First-principles data

Calculations on Na2BaSnCl6 [R3] (on the lattice of Na2SrSnCl6) with PET-OMAD-S (machine-learned potential) yield a lowest optical-branch frequency at the BZ center (negative for an imaginary mode) of 56.42 1/cm.